Computed values

Crystal  Case  Method  Remark  Result
amorphous Si3N4 with 4.3 NH2 and 4.3 NH per nm²  reaction [C6H12BO2]* + Ru(tmm)(CO)3 → [C6H12BO2]Ru(tmm)(CO)2* + CO (Ru(tmm)(CO)3 = tricarbonyl(trimethylenemethane)ruthenium) at a full inhibitor layer of pinacolborane (bound by HBpin + H* → BC6H12O2* + H2; 1.7 per nm²), 1.16 nm² cell, gas at 10 Pa  transition-state theory on HSE06-D3(BJ)//r²SCAN+rVV10  not checked against measurements; its edge-sharing tetrahedra may be unusually reactive; one patch of a glass that a learned potential made; the slab has a lower form; with estimated vibrations  activation energy for reaction out of the adsorbed state from the Arrhenius equation at 250 °C 2.23 eV; log10[k(250 °C)/s⁻¹] for the adsorbed precursor state reacting -8.1; log10 of the back-reaction rate constant in s⁻¹ at 250 °C 8.6; log10 of the reactive sticking coefficient at 250 °C -21.2
a-Al2O3 slab with 7.2 surface OH per nm²  Mo(CO)6 adsorbed on a full inhibitor layer of butyltrihydroxysilane (bound by Si(nBu)(OH)3 + OH* → SiC4H11O3* + H2O; 3.6 per nm²), slab cell with a surface area of 1.11 nm²  ωB97M-V//r²SCAN+rVV10  not checked against measurements; one patch of a glass that a learned potential made; the reference layer relaxed to a lower form; the slab has a lower form  molecular E_ads, negative for exothermic adsorption -0.59 eV
bare copper(111)  bis(ethylcyclopentadienyl)ruthenium adsorbed on a full inhibitor layer of thiophene (bound by thiophene → C4H3S* + ½ H2; 4.7 per nm²), less one molecule per cell,, 1.48 nm² surface unit cell, gas-phase pressure of 10 Pa  transition-state theory on optB88-vdW//r²SCAN+rVV10  not checked against measurements; with estimated vibrations  common logarithm of the fraction of sites occupied by the intact molecule at equilibrium at 250 °C, disregarding reactions -4.5
a-SiO2 slab with 4.1 surface OH per nm²  reaction Mo(CO)6 → Mo(CO)5* + CO at a full inhibitor layer of octylphosphonic acid (bound by OctPO3H2 + OH* → PC8H18O3* + H2O; 4.1 per nm²), less one molecule per cell,, slab cell with a surface area of 1.45 nm²  r²SCAN+rVV10  an unconfirmed saddle; one patch of a glass that a learned potential made; the reference layer relaxed to a lower form; the slab has a lower form  Bader partial charge on the reacting O atom in the transition-state structure -1.49 e; Bader partial charge on the reacting Mo atom in the transition-state structure 1.43 e; Bader partial charge on the reacting C atom in the transition-state structure 1.16 e
amorphous MoO3 with 4.1 OH per nm² (a model of molybdenum's native oxide), carrying the product of Ru(dmbd)(CO)3 → Ru(dmbd)(CO)2* + CO  reaction Ru(dmbd)(CO)2* + H2 → RuH(dmbd)(CO)2* + H* (with that H on an atom that held the fragment), 1.46 nm² cell, gas at 10 Pa  transition-state theory on HSE06-D3(BJ)//r²SCAN+rVV10  not checked against measurements; from a constrained structure, not a true saddle; its electronic state is in doubt; one patch of a glass that a learned potential made; the adsorbed and transition states count from slightly different forms of the surface; the precursor's own reaction is doubtful; the reference surface relaxed to a lower form; with estimated vibrations  activation energy for reaction out of the adsorbed state from the Arrhenius equation at 250 °C 0.83 eV; log10[k(250 °C)/s⁻¹] for the adsorbed precursor state reacting 5.5
pristine cubic TaN(100), distorted  reaction Ru(acac)3 → Ru(acac)2* + acac* (Ru(acac)3 = tris(acetylacetonato)ruthenium), slab cell with a surface area of 1.54 nm²  optB88-vdW//r²SCAN+rVV10  not checked against measurements; a structure isn't fully relaxed; its electronic state is in doubt; the ideal slab's distortion is peculiar to this cell  reaction energy before product desorption, relative to the separated reactants, with the surface annealed -8.31 eV
bare Mo(110)  reaction [C8H17O3P]H* + MoCl5 → [C8H17O3P]MoCl4* + HCl at a full inhibitor layer of octylphosphonic acid (bound by OctPO3H2 → PC8H18O3* + ½ H2; 5.9 per nm²), less one molecule per cell,, 1.54 nm² cell  r²SCAN+rVV10  not checked against measurements; the reference layer relaxed to a lower form  reaction energy from the separated reactants to the separated products 0.02 eV
Ru(0001), with a full layer of H in fcc hollows  reaction Ru(tmm)(CO)3 → Ru(CO)3* + tmm* (Ru(tmm)(CO)3 = tricarbonyl(trimethylenemethane)ruthenium), 1.01 nm² cell  RPBE//r²SCAN+rVV10  not checked against measurements  E(adsorbed products) − E(separated reactants) 2.58 eV
OH-terminated a-HfO2 (6.7 groups/nm²) following O–H* + Mo[NC(CH3)3]2[N(CH3)2]2(g) → O–Mo[NC(CH3)3]2[N(CH3)2]* + HN(CH3)2(g)  reaction Mo(NtBu)2(NMe2)* + H2 → MoH(NtBu)(NHtBu)(NMe2)*, slab cell with a surface area of 2.39 nm²  r²SCAN+rVV10  one patch of a glass that a learned potential made; other bonds change too; the reference surface relaxed to a lower form  final-state (FS) bond length of the new H–N bond 1.02 angstrom; final-state (FS) bond length of the new Mo–H bond 1.71 angstrom
(0001) surface of wurtzite CoO bearing 5.7 bridging OH groups per square nanometre, representing cobalt native oxide  tetrakis(dimethylamido)hafnium adsorbed on a full inhibitor layer of ethanol (bound by EtOH + OH* → C2H5O* + H2O; 5.7 per nm²), less one molecule per cell,, 1.40 nm² surface unit cell, gas-phase pressure of 10 Pa  transition-state theory on rev-vdW-DF2//r²SCAN+rVV10  not checked against measurements; this method nearly closes the oxide's gap; with estimated vibrations  common logarithm of the fraction of sites occupied by the intact molecule at equilibrium at 250 °C, disregarding reactions -10.7
W(110) with a (2×1) overlayer of 0.5 ML O in threefold hollow sites  MoCl5 adsorbed on a full inhibitor layer of (dimethylamino)trimethylsilane (bound by SiMe3(NMe2) → SiC3H9* + C2H6N*; 1.2 per nm²), less one molecule per cell,, 1.70 nm² surface unit cell, gas-phase pressure of 10 Pa  transition-state theory on r²SCAN+rVV10  not checked against measurements; with estimated vibrations  common logarithm of the fraction of sites occupied by the intact molecule at equilibrium at 400 °C, disregarding reactions 0.0
Si(100)-(2×1), with one H on each dimer atom, carrying the product of Ru(chd)(CO)3 → Ru(chd)(CO)2* + CO  H2 adsorbed, 1.18 nm² surface unit cell, gas-phase pressure of 10 Pa  transition-state theory on rev-vdW-DF2//r²SCAN+rVV10  not checked against measurements  common logarithm of the fraction of sites occupied by the intact molecule at equilibrium at 250 °C, disregarding reactions -7.4